According to PET-OMat-S (machine-learned potential), AlMo₄Mg (C2/m, monoclinic) ((001) in-plane biaxial strain of +2.4%) has an E_strained − E_unstrained of 12.06 meV per atom and a ⟨σ∥⟩ (tension positive) of 4.858 GPa.